## the first transition state in the aqueous oxidation of the Si-Si bond of SiH(OSiH3)(SiH3)-SiH3 (a cluster model of silicon's native oxide) by peracetic acid, 3 further explicit waters, etchant at 1 mol/L, multistep oxidation; at this point: Si-O forms and 2 H transfers
B3LYP-D4/C-PCM results
silicon–silicon separation along the bond to the leaving group: 2.355 angstrom
abs(ν_imag): 389 1/cm
forming Si–O bond distance: 2.087 angstrom
angle between the forming bond and the leaving-group bond: 87 deg